1. C (space group Fd-3m), Be on C's site next to Ge on C's site, charge -1, spin 1/2, about C3v symmetry, nucleus: C with 4 C at 1.53 to 1.55 Å, 4.95 Å from the atom with the most spin, mean of 3 alike: HSE06 isotropic ¹³C hyperfine coupling constant 17.9 MHz, dipolar ¹³C hyperfine coupling constant T (A∥ = a_iso + 2T) 1.94 MHz, atomic spin population (Voronoi partitioning) 0.016 electrons, PAW-sphere s spin population of the atom 0.003 electrons, l = 1 component of the spin population in the atom's PAW sphere 0.009 electrons
2. 4H-SiC (space group No. 186), B_Si-Mg_Si associate, 4H polytype, charge -2, spin 1/2, on the quasi-cubic site of Si and the quasi-cubic site of Si, about C1 symmetry, nucleus: C with 4 Si at 1.87 to 1.90 Å, 2.88 Å from the atom with the most spin: PBEsol on HSE06 geometries isotropic ¹³C hyperfine coupling constant 9.49 MHz, dipolar ¹³C hyperfine coupling constant T (A∥ = a_iso + 2T) 6.79 MHz, atomic spin population (Voronoi partitioning) 0.060 electrons